Crystal & Case & Theory & Formation energy [eV/atom] & lab value \\
\hline
γ′-vanadium pentoxide & spin-restricted & r2SCAN & -2.46 & V2O5 (Pmmn): formation enthalpy = -370.6 kcal/mol (298.15 K) \\